CuAu-I ordered GaInAs$_{2}$ [P$\bar{4}$m2] | DFT (r2SCAN) | lattice thermal conductivity κ$_{a}$ at 300 K from r2SCAN BTE calculations: 22.15 W/m-K | lattice contribution to the thermal conductivity along b at 300 K (Boltzmann transport, r2SCAN meta-GGA): 22.15 W/m-K | c-axis phonon thermal conductivity κ$_{ph}$ at T = 300 K (Boltzmann transport equation, r²SCAN meta-GGA): 19.31 W/m-K | phonon mean free path at 50% cumulative lattice thermal conductivity at 300 K (BTE, r2SCAN): 235.5 nm | average lattice thermal conductivity κ$_{L}$ at 300 K without isotope scattering (Boltzmann transport equation, r2SCAN): 21.31 W/m-K | four-phonon scattering fraction for heat-carrying modes at 300 K from the Boltzmann transport equation with r2SCAN: 11.1 % [lab value: In0.5Ga0.5As (alloy, F-43m): thermal conductivity = 0.05 W/(cm K) (polycrystal, lattice part, minimum of the alloy series)]
Bi$_{2}$BaO$_{4}$ [C2/m] | r²SCAN+rVV10 | lattice thermal conductivity κ$_{a}$ at 300 K from r2SCAN BTE calculations: 0.93 W/m-K | lattice contribution to the thermal conductivity along b at 300 K (Boltzmann transport, r2SCAN meta-GGA): 5.07 W/m-K | c-axis phonon thermal conductivity κ$_{ph}$ at T = 300 K (Boltzmann transport equation, r²SCAN meta-GGA): 1.31 W/m-K | phonon mean free path at 50% cumulative lattice thermal conductivity at 300 K (BTE, r2SCAN): 10.2 nm | average lattice thermal conductivity κ$_{L}$ at 300 K without isotope scattering (Boltzmann transport equation, r2SCAN): 2.44 W/m-K | four-phonon scattering fraction for heat-carrying modes at 300 K from the Boltzmann transport equation with r2SCAN: 8.5 %
lithium barium thorium sulfide (Li2Ba2ThS5) [C2/m, monoclinic] | r²SCAN+rVV10 | lattice thermal conductivity κ$_{a}$ at 300 K from r2SCAN BTE calculations: 1.73 W/m-K | lattice contribution to the thermal conductivity along b at 300 K (Boltzmann transport, r2SCAN meta-GGA): 3.60 W/m-K | c-axis phonon thermal conductivity κ$_{ph}$ at T = 300 K (Boltzmann transport equation, r²SCAN meta-GGA): 1.29 W/m-K | phonon mean free path at 50% cumulative lattice thermal conductivity at 300 K (BTE, r2SCAN): 27.6 nm | average lattice thermal conductivity κ$_{L}$ at 300 K without isotope scattering (Boltzmann transport equation, r2SCAN): 2.29 W/m-K | four-phonon scattering fraction for heat-carrying modes at 300 K from the Boltzmann transport equation with r2SCAN: 10.5 %
ZrLaO$_{2}$N [Pnma] | DFT (r2SCAN) | lattice thermal conductivity κ$_{a}$ at 300 K from r2SCAN BTE calculations: 3.08 W/m-K | lattice contribution to the thermal conductivity along b at 300 K (Boltzmann transport, r2SCAN meta-GGA): 4.19 W/m-K | c-axis phonon thermal conductivity κ$_{ph}$ at T = 300 K (Boltzmann transport equation, r²SCAN meta-GGA): 3.46 W/m-K | phonon mean free path at 50% cumulative lattice thermal conductivity at 300 K (BTE, r2SCAN): 25.5 nm | average lattice thermal conductivity κ$_{L}$ at 300 K without isotope scattering (Boltzmann transport equation, r2SCAN): 3.59 W/m-K | four-phonon scattering fraction for heat-carrying modes at 300 K from the Boltzmann transport equation with r2SCAN: 10.6 %